{"compound": "gaseous PbBr2", "system": "name: lead dibromide", "method": "ωB97M-V//ωB97X-D3(BJ)", "remark": "not checked against measurements", "VIE [eV]": 9.75, "adiabatic ionisation energy [eV]": 9.34, "vertical electron affinity [eV]": 1.64, "adiabatic EA [eV]": 1.89, "negative-ion vertical detachment energy [eV]": 2.03}